1. Sn4N4Cl3Br, sheet, on the lattice of Ti4N4Cl3Br: HSE06 (remark: doubtful) ionization energy 6.53 eV
2. InSbSe3, atomically thin sheet, on the lattice of BiSbSe3: RPBE (remark: doubtful) ionization energy 5.55 eV
3. SnO, atomically thin sheet: HSE06 ionization energy 5.89 eV
4. SnPtTe4, atomically thin sheet, +2.4% biaxial strain in its plane: RPBE ionization energy 4.97 eV
5. Sn3GeSSe7, atomically thin sheet, +2% biaxial strain in its plane: PBE (remark: doubtful) ionization energy 6.16 eV
6. SnGeSb4Te8, sheet, +0.8% uniaxial strain in its plane, at right angles to a shortest lattice vector: PBE (remark: doubtful: the k-points may have missed a band edge, or a crossing of bands) ionization energy 5.10 eV
7. Pb2Si4As3P3, atomically thin sheet, on the lattice of Si4Ge2As3P3: HSE06@PBE (remark: doubtful) ionization energy 5.30 eV
8. MgNiCl4, sheet: PBE ionization energy 6.98 eV